Simulation summary

## α-LiAlO2 [R-3m]
DD-r2SCANH results
bandgap difference (lowest direct − fundamental, DD-r2SCANH): 0.10 eV